compound, symmetry, system, observed, theory, remark, CBM depth below vacuum [eV]
gallium(II) selenide, "C2/m, monoclinic", "2D slab, 1L nanosheet", GaSe (phase not stated): electron affinity 3.35 eV, SOGGA, -, 3.6
ordered HfS₀.₅Se₁.₅, -, 2D slab, -, HLE17, -, 6.3
FeWO₄Cl, "P4/nmm, tetragonal", "2D slab, 1L nanosheet", -, vdW-DF-cx, not the ground state, 6.5
cadmium(II) fluoride, "P4₂/mnm, tetragonal", "(110) facet, 7.2 Å thick", "CdF2 (fluorite, Fm-3m): electron affinity 4 eV (single crystal, photoemission yield)", hybrid DFT (HSE06), -, 4.8
FeAsSe, P21/c, "(010) surface, 11.6 Å film", -, HISS, -, 4.6
SrCuSb, "P6₃/mmc, hexagonal", "(11-20) facet, 6.7 Å thick", -, DFT-PBEsol, -, 3.6
Ca₂BiF, "P2₁/c, monoclinic", "(001) facet, 10.3 Å thick", -, BEEF-vdW, -, 2.8
Sr₂ZnPAs, "Cmc2₁, orthorhombic", "(110) facet, 12.2 Å thick", -, DFT (r2SCAN), -, 1.7
Ag2TeI4, I4/m, "(100) surface, 12.0 Å film", -, DFT (r2SCAN), -, 5.1
Rb2SrSnTe4, I-42m, "(001) surface, 8.0 Å film", -, hybrid DFT (HSE06), -, 4.0
Cs2OsCl5Br, I4mm, "(100) surface, 10.9 Å film", -, hybrid DFT (HSE06), -, 4.9
La₂OSe₂, "Cmc2₁, orthorhombic", "(110) facet, 8.0 Å thick", -, DFT-PBEsol, -, 3.0
ordered K₀.₅Na₀.₅TlO, "Cm, monoclinic", "(010) facet, 5.3 Å thick", -, hybrid DFT (HSE06), -, 2.2
In3Ga3SSe5, -, "Zn substituting for Ga (next to 1 In, 2 S and 1 Se) in a sheet, 1 in 9", -, DFT (r2SCAN), -, 5.5
Ag₂HgGeSe₄, "I-42m, tetragonal", "(100) facet, 8.8 Å thick", -, optPBE-vdW, -, 5.2
NaAgN₂O₄, "Fdd2, orthorhombic", "(100) facet, 9.6 Å thick", -, TASK, -, 2.9
BaMgO2, P4/nmm, "(100) surface, 5.9 Å film", -, DFT-PBEsol, -, 1.5
Ag₂Cu₃F₈, "C2/m, monoclinic", "(110) facet, 5.1 Å thick", -, DFT-PBEsol, -, 6.0
Ba₂CuGe₂O₇, "P-42₁m, tetragonal", "(100) facet, 8.5 Å thick", -, PBEsol+U, -, 2.9
ordered InP₀.₅As₀.₅, "Pca2₁, orthorhombic", "(100) facet, 10.9 Å thick", -, hybrid DFT (HSE06), -, 4.2
CaZnSn, "Pnma, orthorhombic", "(001) facet, 4.0 Å thick", -, HSEsol, -, 2.3
molybdenum dioxide, "Fm-3m, cubic", "(111) facet, 8.5 Å thick", -, TASK, -, 3.9
ordered PbSe₀.₅Te₀.₅, "P2/m, monoclinic", "(110) facet, 11.5 Å thick", -, revTPSS, -, 4.0
Pb₃CdS₄, "Imm2, orthorhombic", "(100) facet, 8.1 Å thick", -, hybrid DFT (HSE06), -, 3.0